Mn-on-Ru substitutional defect at a CsCl-type RuAl Σ5 (310)[001] symmetric tilt CSL boundary, number of solute atoms per unit GB area = 3.55 nm⁻² | PBEsol + Landauer transport (remark: the same calculation in r2SCAN missed its lab check on pure metals' clean boundaries; what a magnetic solute adds depends strongly on the functional; may not be converged) | specific resistance, ↑ spin channel only: 4.25 fΩ m² | RA of the spin-down channel alone: 4.56 fΩ m²